DFT results

At the r2SCAN+rVV10 level, the (100) surface of La4Bi3Te (I4/mmm) shows a work function of 3.30 eV.

At the a device simulation on DFT inputs level, dilithium metasilicate (Li₂SiO₃) (Cmc2₁) (wavelength: 193, thickness: 2000, diameter: 50, bias: 3, gap: HSE06, bands: semilocal, hole mobility: 1) (remark: with an input set by hand) shows a mobility of holes in the photodiode of 1.0 cm²/(V s).

At the r2SCAN meta-GGA level, AuY₂ (Pnma) shows a ratio of the second-greatest to the greatest of the three principal plasma energies of 0.96, a share of sunlight that a flat surface absorbs of 48 %, a plasmonic quality −ε1/ε2 at 1550 nm of 0.00, a reflectance at 1550 nm of 56 % and a contrast of the reflectance between polarisations at 1550 nm of 8 points.

According to r2SCAN+rVV10, half-Heusler BiNiEr (F4̄3m) has a lattice thermal conductivity in its best direction at 300 K by the Boltzmann equation in r2SCAN of 12.91 W/(m K).

According to r2SCAN+rVV10, a (221)-oriented surface of AlTl₃Cl₆ (Cmc2₁) has a surface energy of 0.16 J/m².

At the r2SCAN meta-GGA level, Ti₃SiO₈ (I4̄2m) shows a net magnetic moment of 0.00 μB per atom.

According to r2SCAN meta-GGA, NiThY₂ (Pnma) has a volume of 27.3 Å³ per atom.

At the r2SCAN meta-GGA level, Cu2ZnGeTe2S2 (C2) shows an electron-phonon coupling λ with 0.1 holes per atom in r2SCAN of 0.27, a logarithmic mean energy of the phonons that couple with 0.1 holes per atom in r2SCAN of 12.5 meV, a superconducting temperature by anisotropic theory with 0.1 holes per atom in r2SCAN of 0.0 K and a superconducting temperature with 0.1 holes per atom in r2SCAN of 0.0 K.